First-principles data

- lanthanum oxide (LaO₂) (P4₂/mnm): r2SCAN cell volume per atom 16 Å^3/atom
- barium mercury phosphide (BaHg₂P₂) (P3̄m1): PET-MAD-S 1.6 (machine-learned potential) ΔEf -0.5 eV/atom
- copper mercury scandium selenide (CuHg₂ScSe₄) (Cm): PBEsol ΔEf -0.6 eV/atom
- Al4Sb3Se (Cmmm): AM05 electronic density of states near the Fermi level (within about 0.2 eV) 0.406 states/eV per atom
- niobium molybdenum oxide (Nb₂MoO₈) (Cmm2), pressurized to 5 GPa: DD-RSH-CAM calculated band gap 3.2 eV
- cobalt palladium zirconium silicide (CoPdZrSi₂) (F222), F222 configuration: r2SCAN mass per unit volume 7.164 g/cc, average nearest-neighbor distance ⟨dNN⟩ 2.398 Å, cell parameter a 5.390 Å, unit-cell edge length b 9.984 Å, c lattice constant 16.16 Å
- Pd4Mn5 (Immm): r2SCAN (remark: not the ground state; doubtful: it relaxed to a cell whose proportions differ from the given one's by over 8%) isotropic aggregate VP 4.364 km/s, vt (polycrystal) 1.991 km/s, Debye temperature from elastic constants 269.9 K
- AgCrTeF₂ (P4/mmm), moments aligned in the same direction: r2SCAN-L cell volume per atom 18 Å^3/atom